| compound | symmetry | system | method | remark | result |
|---|---|---|---|---|---|
| wurtzite GaN | P63mc | vacancy of N, net spin 1 μB at charge +2 and 0 μB at charge +1 | DD-r²SCAN | one charge is never the lowest (negative U); such values missed their lab check | lattice relaxation energy in charge state +2, starting from the relaxed structure of charge state +1 0.84 eV; Huang–Rhys factor S for relaxation in charge state +2 from the geometry of charge state +1 34; effective phonon energy ħΩ in charge state +2, along the +2/+1 configuration coordinate 22 meV; lattice relaxation energy in charge state +1, starting from the relaxed structure of charge state +2 0.94 eV; Huang–Rhys factor S for relaxation in charge state +1 from the geometry of charge state +2 34; effective phonon energy ħΩ in charge state +1, along the +2/+1 configuration coordinate 24 meV |
| quartz (SiO<sub>2</sub>) | P3<sub>2</sub>21, No. 154 | oxygen vacancy defect adjacent to silicon-site arsenic, net spin 0 μB at charge +1 and 1 μB at charge 0, in a metastable form at charge 0 | DFT-HSE06 | from an extrapolated curve; such values missed their lab check | lattice relaxation energy in charge state 0, starting from the relaxed structure of charge state +1 3.41 eV |
| 4H-SiC | P63mc | Ni on Si's site, on the hexagonal site of Si, net spin 2 μB at charge 0 and 3 μB at charge -1 | DFT-r2SCAN | such values missed their lab check | lattice relaxation energy in charge state 0, starting from the relaxed structure of charge state -1 0.24 eV; Huang–Rhys factor S for relaxation in charge state 0 from the geometry of charge state -1 3.4; effective phonon energy ħΩ in charge state 0, along the 0/-1 configuration coordinate 55 meV; lattice relaxation energy in charge state -1, starting from the relaxed structure of charge state 0 0.27 eV; Huang–Rhys factor S for relaxation in charge state -1 from the geometry of charge state 0 3.7; effective phonon energy ħΩ in charge state -1, along the 0/-1 configuration coordinate 60 meV |
| baddeleyite-type HfO<sub>2</sub> | - | native oxygen interstitial, net spin 1 μB at charge +1 and 0 μB at charge 0 | DFT-r2SCAN | such values missed their lab check | lattice relaxation energy in charge state 0, starting from the relaxed structure of charge state +1 1.61 eV |
| InGaZnO<sub>4</sub> | P2/m, No. 10 | oxygen vacancy defect, with its cations ordered, on the O site with 1 Ga + 3 In neighbours at a mean 2.15 Å, net spin 0 μB at charge +2 and 1 μB at charge +1, in a metastable form at charge +1 | DFT-HSE06 | one charge is never the lowest (negative U); from an extrapolated curve; such values missed their lab check | lattice relaxation energy in charge state +1, starting from the relaxed structure of charge state +2 0.71 eV; Huang–Rhys factor S for relaxation in charge state +1 from the geometry of charge state +2 29 |
| sinoite (Si<sub>2</sub>N<sub>2</sub>O) | - | silicon-site zinc, net spin 3 μB at charge +1 and 2 μB at charge 0, in a metastable form at charge 0 | HISS | the spin is unsure; such values missed their lab check | lattice relaxation energy in charge state +1, starting from the relaxed structure of charge state 0 1.01 eV; Huang–Rhys factor S for relaxation in charge state +1 from the geometry of charge state 0 15; effective phonon energy ħΩ in charge state +1, along the +1/0 configuration coordinate 60 meV; lattice relaxation energy in charge state 0, starting from the relaxed structure of charge state +1 1.08 eV; Huang–Rhys factor S for relaxation in charge state 0 from the geometry of charge state +1 14; effective phonon energy ħΩ in charge state 0, along the +1/0 configuration coordinate 68 meV |
| corundum (Al<sub>2</sub>O<sub>3</sub>) | - | aluminum-site cadmium, net spin 1 μB at charge 0 and 0 μB at charge -1 | DFT-HSE06 | such values missed their lab check | lattice relaxation energy in charge state 0, starting from the relaxed structure of charge state -1 0.82 eV; Huang–Rhys factor S for relaxation in charge state 0 from the geometry of charge state -1 16; effective phonon energy ħΩ in charge state 0, along the 0/-1 configuration coordinate 35 meV; lattice relaxation energy in charge state -1, starting from the relaxed structure of charge state 0 0.92 eV; Huang–Rhys factor S for relaxation in charge state -1 from the geometry of charge state 0 18; effective phonon energy ħΩ in charge state -1, along the 0/-1 configuration coordinate 36 meV |
| diamond cubic Si | Fd-3m | interstitial Rh, net spin 1 μB at charge 0 and 0 μB at charge -1 | DFT-HSE06 | such values missed their lab check | lattice relaxation energy in charge state 0, starting from the relaxed structure of charge state -1 0.23 eV; Huang–Rhys factor S for relaxation in charge state 0 from the geometry of charge state -1 20; effective phonon energy ħΩ in charge state 0, along the 0/-1 configuration coordinate 12 meV; lattice relaxation energy in charge state -1, starting from the relaxed structure of charge state 0 0.08 eV; Huang–Rhys factor S for relaxation in charge state -1 from the geometry of charge state 0 8.0; effective phonon energy ħΩ in charge state -1, along the 0/-1 configuration coordinate 10 meV |
| monoclinic ZrO2 | P21/c | Rh on Zr's site, net spin 1 μB at charge -4 and 0 μB at charge -5, in a metastable form at charge -4 | DFT-HSE06 | one charge is never the lowest (negative U); it has rearranged away from the named sites; such values missed their lab check | lattice relaxation energy in charge state -4, starting from the relaxed structure of charge state -5 1.01 eV; lattice relaxation energy in charge state -5, starting from the relaxed structure of charge state -4 1.75 eV |
| beta-Si<sub>3</sub>N<sub>4</sub> | - | interstitial hydrogen adjacent to silicon-site boron, net spin 1 μB at charge -1 and 0 μB at charge -2, in a metastable form at charge -1 | DFT-r2SCAN | it has rearranged away from the named sites; one charge is never the lowest (negative U); the pair isn't bound at some charges; such values missed their lab check | lattice relaxation energy in charge state -1, starting from the relaxed structure of charge state -2 0.66 eV; Huang–Rhys factor S for relaxation in charge state -1 from the geometry of charge state -2 8.0; effective phonon energy ħΩ in charge state -1, along the -1/-2 configuration coordinate 70 meV; lattice relaxation energy in charge state -2, starting from the relaxed structure of charge state -1 0.88 eV; Huang–Rhys factor S for relaxation in charge state -2 from the geometry of charge state -1 10; effective phonon energy ħΩ in charge state -2, along the -1/-2 configuration coordinate 80 meV |
| ordered Hf<sub>0.5</sub>Zr<sub>0.5</sub>O<sub>2</sub> | Pc, No. 7 | hafnium-site tungsten, net spin 1 μB at charge -5 and 0 μB at charge -6 | DFT-r2SCAN | one charge is never the lowest (negative U); the same atoms are lower as another defect; an unsure charge correction; one charge would lose its carrier to a band; such values missed their lab check | lattice relaxation energy in charge state -5, starting from the relaxed structure of charge state -6 0.98 eV; Huang–Rhys factor S for relaxation in charge state -5 from the geometry of charge state -6 42; effective phonon energy ħΩ in charge state -5, along the -5/-6 configuration coordinate 18 meV; effective phonon energy ħΩ in charge state -6, along the -5/-6 configuration coordinate 27 meV |
| A-La<sub>2</sub>O<sub>3</sub> | - | interstitial hydrogen, net spin 0 μB at charge +1 and 1 μB at charge 0 | HISS | one charge is never the lowest (negative U); from an extrapolated curve; such values missed their lab check | lattice relaxation energy in charge state 0, starting from the relaxed structure of charge state +1 0.95 eV; Huang–Rhys factor S for relaxation in charge state 0 from the geometry of charge state +1 29 |
| α-Ge | - | substitutional yttrium, net spin 0 μB at charge +1 and 1 μB at charge 0 | DD-r²SCAN | it has rearranged away from the named sites; one charge is never the lowest (negative U); such values missed their lab check | lattice relaxation energy in charge state +1, starting from the relaxed structure of charge state 0 0.02 eV; Huang–Rhys factor S for relaxation in charge state +1 from the geometry of charge state 0 1.4; effective phonon energy ħΩ in charge state +1, along the +1/0 configuration coordinate 15 meV; lattice relaxation energy in charge state 0, starting from the relaxed structure of charge state +1 0.03 eV; Huang–Rhys factor S for relaxation in charge state 0 from the geometry of charge state +1 2.3; effective phonon energy ħΩ in charge state 0, along the +1/0 configuration coordinate 15 meV |
| zinc-blende SiGe | F-43m | N on Si's site, an ordered alloy, net spin 0 μB at charge +1 and 1 μB at charge 0 | HISS | such values missed their lab check | lattice relaxation energy in charge state +1, starting from the relaxed structure of charge state 0 0.04 eV; Huang–Rhys factor S for relaxation in charge state +1 from the geometry of charge state 0 1.5; effective phonon energy ħΩ in charge state +1, along the +1/0 configuration coordinate 28 meV; lattice relaxation energy in charge state 0, starting from the relaxed structure of charge state +1 0.04 eV; Huang–Rhys factor S for relaxation in charge state 0 from the geometry of charge state +1 1.5; effective phonon energy ħΩ in charge state 0, along the +1/0 configuration coordinate 28 meV |
| beta-Ga<sub>2</sub>O<sub>3</sub> | C2/m, No. 12 | native gallium interstitial, net spin 0 μB at charge +3 and 1 μB at charge +2 | DFT-r2SCAN | one charge is never the lowest (negative U); such values missed their lab check | lattice relaxation energy in charge state +3, starting from the relaxed structure of charge state +2 1.40 eV; Huang–Rhys factor S for relaxation in charge state +3 from the geometry of charge state +2 37; effective phonon energy ħΩ in charge state +3, along the +3/+2 configuration coordinate 33 meV; effective phonon energy ħΩ in charge state +2, along the +3/+2 configuration coordinate 29 meV |
| zincblende AlAs | F-43m, No. 216 | aluminum-site cobalt, net spin 2 μB at charge 0 and 3 μB at charge -1 | DD-r²SCAN | such values missed their lab check | lattice relaxation energy in charge state 0, starting from the relaxed structure of charge state -1 0.10 eV; Huang–Rhys factor S for relaxation in charge state 0 from the geometry of charge state -1 4.3; effective phonon energy ħΩ in charge state 0, along the 0/-1 configuration coordinate 20 meV; lattice relaxation energy in charge state -1, starting from the relaxed structure of charge state 0 0.14 eV; Huang–Rhys factor S for relaxation in charge state -1 from the geometry of charge state 0 5.7; effective phonon energy ħΩ in charge state -1, along the 0/-1 configuration coordinate 22 meV |